Computed values

With r2SCAN, we obtain for Mn4AsPo3 (P-6m2, #187) a largest local moment of 4.30 μ_B, a volume magnetization μ0M of 0.00 T, a magnitude of the spin polarisation of the Fermi-level density of states of 0.00 % and a ferromagnetic stabilization energy relative to the lowest competing magnetic order of -54 meV per magnetic atom.
Calculations on TiAsO3 (P-1, #2) with r2SCAN+U+rVV10 (remark: the magnetic order is undecided) yield a largest local moment of 0.67 μ_B, a volume magnetization μ0M of 0.17 T and a ferromagnetic stabilization energy relative to the lowest competing magnetic order of 0.0 meV per magnetic atom.
With r2SCAN+U+rVV10, we obtain for CoSbF6 (P21) (remark: the magnetic order is undecided) a largest local moment of 2.65 μ_B, a volume magnetization μ0M of 0.00 T and a ferromagnetic stabilization energy relative to the lowest competing magnetic order of -4 meV per magnetic atom.
Calculations on Cs3Fe3Os4O16 (P-43m, #215) with r2SCAN+U yield a largest local moment of 3.59 μ_B, a volume magnetization μ0M of 0.07 T and a ferromagnetic stabilization energy relative to the lowest competing magnetic order of -342 meV per magnetic atom.
With r2SCAN+rVV10, we obtain for VSe2 (Pa-3) a largest local moment of 2.40 μ_B, a volume magnetization μ0M of 0.58 T and a ferromagnetic stabilization energy relative to the lowest competing magnetic order of 15.7 meV per magnetic atom.
With r2SCAN, we obtain for MgNpRuO6 (P21) a largest local moment of 1.01 μ_B and a volume magnetization μ0M of 0.00 T.
Calculations on ZnHfRuO6 (P321, #150) with r2SCAN yield a largest local moment of 1.43 μ_B, a volume magnetization μ0M of 0.23 T, a magnitude of the spin polarisation of the Fermi-level density of states of 100 % and a ferromagnetic stabilization energy relative to the lowest competing magnetic order of 12 meV per magnetic atom.
With r2SCAN, we obtain for CuHfO3 (P-1) a largest local moment of 0.63 μ_B and a volume magnetization μ0M of 0.00 T.
Calculations on CoGaTaS5 (Pnma, #62) with r2SCAN+rVV10 yield a largest local moment of 1.97 μ_B, a volume magnetization μ0M of 0.00 T, a magnitude of the spin polarisation of the Fermi-level density of states of 0.00 % and a ferromagnetic stabilization energy relative to the lowest competing magnetic order of -106 meV per magnetic atom.
Calculations on Nb2MoTe4 (Cm, #8) with r2SCAN+rVV10 (remark: the magnetic order is undecided) yield a largest local moment of 0.12 μ_B, a volume magnetization μ0M of 0.01 T, a magnitude of the spin polarisation of the Fermi-level density of states of 17 % and a ferromagnetic stabilization energy relative to the lowest competing magnetic order of 1 meV per magnetic atom.
With r2SCAN, we obtain for Na3Li2Fe3Zr2Ti2O15 (P321, #150) a largest local moment of 3.59 μ_B, a volume magnetization μ0M of 0.00 T and a ferromagnetic stabilization energy relative to the lowest competing magnetic order of -348 meV per magnetic atom.
With r2SCAN+U, we obtain for Ni2HfO5 (P-1) a largest local moment of 1.63 μ_B, a volume magnetization μ0M of 0.00 T and a ferromagnetic stabilization energy relative to the lowest competing magnetic order of -35.1 meV per magnetic atom.
With r2SCAN+U, we obtain for AuCrF3 (C2/m, #12) a largest local moment of 2.41 μ_B, a volume magnetization μ0M of 0.00 T and a magnitude of the spin polarisation of the Fermi-level density of states of 0.00 %.
Calculations on NaLi4Sc6Cr3O6(CO3)10 (P-3) with r2SCAN (remark: the magnetic order is undecided) yield a largest local moment of 2.30 μ_B, a volume magnetization μ0M of 0.06 T and a ferromagnetic stabilization energy relative to the lowest competing magnetic order of -143 meV per magnetic atom.
Calculations on Cu18Zn2O15 (I-4, #82) with r2SCAN+rVV10 yield a largest local moment of 0.58 μ_B, a volume magnetization μ0M of 0.00 T and a ferromagnetic stabilization energy relative to the lowest competing magnetic order of -26 meV per magnetic atom.
Calculations on WMo2O7 (P21, #4) with r2SCAN+rVV10 (remark: the magnetic order is undecided) yield a largest local moment of 0.16 μ_B, a volume magnetization μ0M of 0.00 T, a magnitude of the spin polarisation of the Fermi-level density of states of 0.00 % and a ferromagnetic stabilization energy relative to the lowest competing magnetic order of 0.0 meV per magnetic atom.
With r2SCAN, we obtain for MgMn2Pd3 (Pmmm, #47) a largest local moment of 4.14 μ_B, a volume magnetization μ0M of 0.00 T, a magnitude of the spin polarisation of the Fermi-level density of states of 0.00 % and a ferromagnetic stabilization energy relative to the lowest competing magnetic order of -103 meV per magnetic atom.
Calculations on Cu2NiO3 (P-1, #2) with r2SCAN+U yield a largest local moment of 1.66 μ_B, a volume magnetization μ0M of 0.00 T and a ferromagnetic stabilization energy relative to the lowest competing magnetic order of -41 meV per magnetic atom.
Calculations on VMoCoAgZnSi (P1, #1) with r2SCAN yield a largest local moment of 1.39 μ_B and a ferromagnetic stabilization energy relative to the lowest competing magnetic order of -7 meV per magnetic atom.
Calculations on MnF4 (manganese(IV) fluoride) (I41md, #109) with r2SCAN+U yield a largest local moment of 2.39 μ_B, a volume magnetization μ0M of 0.61 T and a ferromagnetic stabilization energy relative to the lowest competing magnetic order of 1 meV per magnetic atom.
Calculations on Cr2CuAs2 (P21/m, #11) with r2SCAN+rVV10 (remark: the magnetic order is undecided) yield a largest local moment of 3.18 μ_B, a volume magnetization μ0M of 0.23 T, a magnitude of the spin polarisation of the Fermi-level density of states of 28 % and a ferromagnetic stabilization energy relative to the lowest competing magnetic order of -9 meV per magnetic atom.
With r2SCAN, we obtain for Co3Ni4 (Immm) a largest local moment of 2.02 μ_B, a volume magnetization μ0M of 1.33 T, a magnitude of the spin polarisation of the Fermi-level density of states of 59 % and a ferromagnetic stabilization energy relative to the lowest competing magnetic order of 38 meV per magnetic atom.
With r2SCAN, we obtain for Mn4Ge (C2/m, #12) a largest local moment of 3.85 μ_B, a volume magnetization μ0M of 0.00 T, a magnitude of the spin polarisation of the Fermi-level density of states of 0.00 % and a ferromagnetic stabilization energy relative to the lowest competing magnetic order of -162 meV per magnetic atom.
With r2SCAN, we obtain for Li3MnAl2NbO7 (Pc, #7) a largest local moment of 3.55 μ_B, a volume magnetization μ0M of 0.00 T and a ferromagnetic stabilization energy relative to the lowest competing magnetic order of -541 meV per magnetic atom.